Calculated properties

Compound, System, Method, Remark, Energy difference between polarization states (up minus down) [J m⁻²]
short-circuited VN(001)/PbTiO3(001)/VN(001) heterostructure with PbTiO3 in the tetragonal P4mm phase, "16 cation planes thick, ending in TiO2 below and PbO above, rock-salt VN strained to fit the film, abrupt single-domain model", RPBE on r2SCAN+rVV10 geometries, not checked against measurements; the electrode is strained by up to 5.3%, -0.24
wurtzite Al0.67Sc0.33N(0001) film sandwiched between Ti-terminated TiN(111) electrodes under short-circuit conditions, "8 cation planes thick, ordered alloy with zigzag chains of the rarer cation, rock-salt TiN strained to fit the film, abrupt single-domain model, with 1/3 N removed and 1/3 O added for each outermost cation at its top interface", PBEsol on r2SCAN+rVV10 geometries, not checked against measurements; the electrode is strained by up to 5.6%, -0.64
Pt(111)/Pca2_1-Hf0.5Zr0.5O2(111)/Pt(111) junction in short circuit, "6 cation planes thick, ordered alloy, fcc Pt strained to fit the film, abrupt single-domain model, polarization counted from cubic fluorite, with 1/2 O removed and 1/2 N added for each outermost cation at its top interface", RPBE on r2SCAN+rVV10 geometries, not checked against measurements; an electrode reconstructed; an energy is sensitive to the k-mesh, -0.09